First-principles data

When a Ga atom (bonded to 4 O at 1.81 to 1.89 Å) (the 3rd highest in coupling of 3 such) in low-density amorphous InGaZnO$_4$ (5.24 g/cm³) (quenched sample no. 1, free of defects) is calculated with HSE06 on r2SCAN geometries (remark: such values missed their lab check; a learned potential made the glass), the ⁷¹Ga quadrupole coupling C_Q (eQV_zz/h) is -15.9 MHz.